Simulation summary

ωB97M-V//ωB97X-D3(BJ) gives the gas-phase dissociative electron attachment e⁻ + PhCF3 → C7H4F3 (SMILES FC(F)(F)c1[c]cccc1) + H⁻ (parent molecule: trifluoromethylbenzene) (remark: not checked against measurements) a thermochemical threshold at 0 K of 4.13 eV.